DFT results

Q: What does PET-MAD-S 1.6 (machine-learned potential) give for Pb5SnS3Se3 (space group Cm, No. 8) (remark: without LO-TO splitting)?
A: The highest phonon wavenumber at q = 0 (without LO–TO splitting) is 210 cm-1.

Q: What does PET-OMat-S+D3(BJ) (machine-learned potential) give for indium oxybromide (space group Pmmn, No. 59) (remark: without LO-TO splitting)?
A: The highest phonon wavenumber at q = 0 (without LO–TO splitting) is 604 cm-1.

Q: What does DFT (PBEsol) give for MgZn5O6 (space group P3m1) (+1% biaxial strain in the (0001) plane) (remark: doubtful: the differences between the cells may be largely numerical noise or rounding)?
A: The mh* (harmonic average over directions) is 0.567 m0.

Task: estimate the PET-OMat-S (machine-learned potential) result for Pt2PdNiGe4 (space group Pm, No. 6) (-4.5% [001] uniaxial strain).
Answer: V/N 15.9 Å^3/atom

Q: What does DFT (PBE) give for ordered Ga0.5Al0.5Bi (space group P3m1, No. 156) (remark: without LO-TO splitting)?
A: The highest phonon wavenumber at q = 0 (without LO–TO splitting) is 267 cm-1.

Task: estimate the PET-OMat-S (machine-learned potential) result for ordered Na0.5Li0.5BaSb (space group P-62m, No. 189) (remark: without LO-TO splitting).
Answer: highest phonon wavenumber at q = 0 (without LO–TO splitting) 265 cm-1

Task: estimate the DFT (PBE) result for Cs2NaAuCl6 (space group I4/mmm, No. 139) (+1.2% equibiaxial strain in (110)).
Answer: relative change in the (110) interplanar spacing -0.390 %

Task: estimate the DFT (PBE) result for a two-dimensional (2D) nanosheet of Sb4Ga2Se6Te3 (under an in-plane biaxial strain of +1%).
Answer: average nearest-neighbor distance ⟨dNN⟩ 2.628 Å, out-of-plane distance between the outermost atoms 8.762 Å, shortest Se–neighbor distance in the first coordination shell 2.414 Å and maximum first-shell bond length around selenium 2.994 Å